DFT results

* Mn2Fe(CN)6 in P-31m, interstitial Ca: r²SCAN (remark: with one Mn atom pushed out of its site) insertion voltage V_ins (one Ca atom added) 0.57 V, change in cell volume induced by one extra calcium atom 19.4 Å^3